Computed values

| compound | symmetry | system | functional | remark | result |
|---|---|---|---|---|---|
| Fe3Al2Si3 | P-1 | Mo substituting for Al (13-fold site), 1 in 8 | PBEsol | doubtful | net spin moment of the cell 0.920 μB; largest spin moment on one atom 0.246 μB |
| hexagonal perovskite Ba5Ta4O15 | - | Cd_Ta center (3-fold site), on 1 of 4 sublattice sites | r2SCAN+rVV10 | - | net spin moment of the cell 3 μB; largest spin moment on one atom 0.947 μB |
| kusachiite (copper bismuth oxide) | - | Zn_Bi center, on 1 of 8 sublattice sites | AM05 | not the ground state; doubtful | net spin moment of the cell 0.045 μB; largest spin moment on one atom 0.008 μB |
| iron vanadate (FeVO4) | Imma | As_O center (next to 1 V), on 1 of 16 sublattice sites | PBEsol | doubtful: the moment doesn't fit the electron count, so bands are partly filled on this k-mesh | net spin moment of the cell 2.615 μB; largest spin moment on one atom 3.290 μB |
| HfZrS3Te | P2/m | Sb_Hf center (4-fold site), on 1 of 4 sublattice sites | r2SCAN+D3(BJ) | doubtful | net spin moment of the cell 0.375 μB; largest spin moment on one atom 0.054 μB |
| Cs2NaInH6 | Fm-3m | Sr substituting for Cs, 1 in 8 | TASK | doubtful | net spin moment of the cell 0.000 μB; largest spin moment on one atom 0.000 μB |
| orthorhombic ZnSiN2 | Pna21 | Mn substituting for Si, 1 in 8 | PBEsol | - | net spin moment of the cell 3 μB; largest spin moment on one atom 2.328 μB |
| KCdSbCl6 | P312 | Sb_i^0 center, 27-atom simulation cell | r2SCAN | - | net spin moment of the cell 1 μB; largest spin moment on one atom 0.254 μB |
| triclinic copper tungstate | P-1 | Nb_W center, on 1 of 4 sublattice sites | r2SCAN | not the ground state; doubtful: two programs disagree under PBEsol | net spin moment of the cell 3.018 μB |
| La2Hf3O9 | I23 | In_Hf center, on 1 of 6 sublattice sites | PBEsol | - | net spin moment of the cell 1 μB; largest spin moment on one atom 0.202 μB |
| CrVMoO7 | P-1 | Ti_Cr center, on 1 of 4 sublattice sites | r2SCAN | - | net spin moment of the cell 10 μB; largest spin moment on one atom 2.472 μB |
| Al8As3Sb5 | Pm | v_Al^0 center (site 4 of 6), 64-atom simulation cell | optB86b-vdW | doubtful | net spin moment of the cell 0.431 μB; largest spin moment on one atom 0.037 μB |